DFT results

BeCdSe2 (I-42d), (110) surface, 4.0 Å film
functional: HLE16
electron affinity: 4.14 eV

Ti4AgAu5 (Cmmm)
functional: r2SCAN meta-GGA
remark: doubtful: the cells may be in different spin or electronic states, so their differences needn't come from the stated change
volume: 17.0 Å³ per atom